MgIr7 [Fm-3m] by r2SCAN meta-GGA => spectral bandwidth of optical hyperbolicity 0.00 eV, CIELAB chroma C*ab 0.0, L* colour parameter 89, a* value 0.00, b* 0.0, smallest principal value of ħω_p 7.49 eV
ZrTaC2 [#166] by r2SCAN meta-GGA => spectral bandwidth of optical hyperbolicity 0.00 eV, CIELAB chroma C*ab 11, L* colour parameter 58.1, a* value 5, b* -10, smallest principal value of ħω_p 6.08 eV
Ca4Au5Ge3 [#6] by r2SCAN meta-GGA => spectral bandwidth of optical hyperbolicity 0.00 eV, CIELAB chroma C*ab 2, L* colour parameter 74, a* value 0.00, b* -2, smallest principal value of ħω_p 2.17 eV
PrSn2 [#65] by r2SCAN meta-GGA => spectral bandwidth of optical hyperbolicity 0.00 eV, CIELAB chroma C*ab 3, L* colour parameter 78, a* value 2, b* 2, smallest principal value of ħω_p 2.72 eV
Co3Al2B2 [#10] by r2SCAN meta-GGA => spectral bandwidth of optical hyperbolicity 0.00 eV, CIELAB chroma C*ab 2, L* colour parameter 72, a* value 1, b* 2, smallest principal value of ħω_p 2.39 eV
Ni4Al3Ge [#166] by r2SCAN meta-GGA => spectral bandwidth of optical hyperbolicity 0.00 eV, CIELAB chroma C*ab 7, L* colour parameter 74, a* value -6, b* -4, smallest principal value of ħω_p 6.68 eV
Ta2Cr2C3 [#166] by r2SCAN meta-GGA => spectral bandwidth of optical hyperbolicity 0.00 eV, CIELAB chroma C*ab 10, L* colour parameter 83, a* value 1, b* 10, smallest principal value of ħω_p 0.75 eV
La11Mg9Co4 [#65] by r2SCAN meta-GGA => spectral bandwidth of optical hyperbolicity 0.00 eV, CIELAB chroma C*ab 4, L* colour parameter 80.8, a* value -1, b* 3, smallest principal value of ħω_p 1.65 eV
Y2Cu2In [#127] by r2SCAN meta-GGA => spectral bandwidth of optical hyperbolicity 0.00 eV, CIELAB chroma C*ab 6, L* colour parameter 73, a* value 6, b* 0.0, smallest principal value of ħω_p 3.36 eV
D024 TiPt3 [P63/mmc] by r2SCAN meta-GGA => spectral bandwidth of optical hyperbolicity 0.00 eV, CIELAB chroma C*ab 5, L* colour parameter 82, a* value 1, b* -5, smallest principal value of ħω_p 1.51 eV
YNiAl2 [Cmcm] by r2SCAN meta-GGA => spectral bandwidth of optical hyperbolicity 0.00 eV, CIELAB chroma C*ab 4, L* colour parameter 78.2, a* value -2, b* 3, smallest principal value of ħω_p 3.07 eV
Zr4N [Cmce] by r2SCAN meta-GGA => spectral bandwidth of optical hyperbolicity 0.00 eV, CIELAB chroma C*ab 2, L* colour parameter 78, a* value 1, b* 2, smallest principal value of ħω_p 2.32 eV
Hg2Cd [#139] by r2SCAN meta-GGA => spectral bandwidth of optical hyperbolicity 0.00 eV, CIELAB chroma C*ab 9, L* colour parameter 89, a* value 1, b* 9, smallest principal value of ħω_p 7.36 eV
Rh5InAl4 [P4/mmm] by r2SCAN meta-GGA => spectral bandwidth of optical hyperbolicity 0.00 eV, CIELAB chroma C*ab 4, L* colour parameter 75, a* value 0.00, b* 4, smallest principal value of ħω_p 4.57 eV
Ta3B2 [#127] by r2SCAN meta-GGA => spectral bandwidth of optical hyperbolicity 0.00 eV, CIELAB chroma C*ab 2, L* colour parameter 77, a* value 0.00, b* 2, smallest principal value of ħω_p 4.31 eV
Sr2Nb5O9 [#123] by r2SCAN+rVV10 => spectral bandwidth of optical hyperbolicity 0.46 eV, CIELAB chroma C*ab 15, L* colour parameter 65, a* value -8, b* 12, smallest principal value of ħω_p 1.36 eV
RhPtZn3Sn2 [#194] by r2SCAN meta-GGA => spectral bandwidth of optical hyperbolicity 0.00 eV, CIELAB chroma C*ab 3, L* colour parameter 75, a* value 3, b* -1, smallest principal value of ħω_p 4.41 eV
Ti5Al2C3 MAX phase by r2SCAN meta-GGA => spectral bandwidth of optical hyperbolicity 0.00 eV, CIELAB chroma C*ab 2, L* colour parameter 73.2, a* value 2, b* -2, smallest principal value of ħω_p 1.57 eV
CoGa4 [#166] by r2SCAN meta-GGA => spectral bandwidth of optical hyperbolicity 0.00 eV, CIELAB chroma C*ab 2, L* colour parameter 84.5, a* value -1, b* -2, smallest principal value of ħω_p 3.48 eV
Hf4C3N [#166] by r2SCAN meta-GGA => spectral bandwidth of optical hyperbolicity 0.00 eV, CIELAB chroma C*ab 8, L* colour parameter 62, a* value -4, b* -7, smallest principal value of ħω_p 3.71 eV
niobium tin carbide MAX phase by r2SCAN meta-GGA => spectral bandwidth of optical hyperbolicity 0.00 eV, CIELAB chroma C*ab 5, L* colour parameter 73.4, a* value 5, b* -1, smallest principal value of ħω_p 4.24 eV
Y3Se4 [#160] by r2SCAN meta-GGA => spectral bandwidth of optical hyperbolicity 0.65 eV, CIELAB chroma C*ab 7, L* colour parameter 53, a* value -5, b* -5, smallest principal value of ħω_p 0.17 eV
Sr2Pt2In [#15] by r2SCAN meta-GGA => spectral bandwidth of optical hyperbolicity 0.00 eV, CIELAB chroma C*ab 4, L* colour parameter 78, a* value 0.00, b* 4, smallest principal value of ħω_p 2.02 eV
TiCrC2 [#194] by r2SCAN meta-GGA => spectral bandwidth of optical hyperbolicity 0.00 eV, CIELAB chroma C*ab 8, L* colour parameter 80, a* value -1, b* 8.1, fraction of incident solar radiation absorbed by a flat surface 42 %
YCuSn2 [#63] by r2SCAN meta-GGA => spectral bandwidth of optical hyperbolicity 0.00 eV, CIELAB chroma C*ab 2, L* colour parameter 81, a* value 1, b* 2, smallest principal value of ħω_p 2.75 eV
TaW7 [P4/mmm] by r2SCAN meta-GGA => spectral bandwidth of optical hyperbolicity 0.00 eV, CIELAB chroma C*ab 3, L* colour parameter 78.7, a* value 2, b* 2, smallest principal value of ħω_p 6.31 eV
ditantalum boride [#140] by r2SCAN meta-GGA => spectral bandwidth of optical hyperbolicity 0.00 eV, CIELAB chroma C*ab 2, L* colour parameter 76, a* value 1, b* -1, smallest principal value of ħω_p 3.71 eV
Ti2GaC MAX phase [P63/mmc] by r2SCAN meta-GGA => spectral bandwidth of optical hyperbolicity 0.00 eV, CIELAB chroma C*ab 3, L* colour parameter 76, a* value -1, b* 3, smallest principal value of ħω_p 1.95 eV
La4Cu3Sb8 [#121] by r2SCAN meta-GGA => spectral bandwidth of optical hyperbolicity 0.42 eV, CIELAB chroma C*ab 1, L* colour parameter 71, a* value 0.00, b* -1, smallest principal value of ħω_p 1.45 eV
Ti3SnO [#63] by r2SCAN meta-GGA => spectral bandwidth of optical hyperbolicity 0.00 eV, CIELAB chroma C*ab 2, L* colour parameter 77, a* value 1, b* 2, smallest principal value of ħω_p 2.51 eV
Th5CSb3 [#193] by r2SCAN meta-GGA => spectral bandwidth of optical hyperbolicity 0.00 eV, smallest principal value of ħω_p 2.13 eV, second-highest principal plasma energy divided by the highest 0.50, visible light transmittance of a film 200 nm thick 0.00 %, negative of the ratio of the real to the imaginary part of the permittivity at 555 nm 0.00
Hf4ZrC4 [#2] by r2SCAN meta-GGA => spectral bandwidth of optical hyperbolicity 0.00 eV, CIELAB chroma C*ab 1, L* colour parameter 71.5, a* value -1, b* 1, smallest principal value of ħω_p 2.24 eV